| Formula | Symmetry | Case | Functional | Result |
|---|---|---|---|---|
| LuCo2Ge2 | I4/mmm | -3% uniaxial strain along [001] | LDA | atomic volume 14 Å³ per atom |
| PdSb3Zr2 | No. 115 | - | r2SCAN | lowest q = 0 optical phonon frequency ν_opt (minus sign if imaginary) 60.67 1/cm |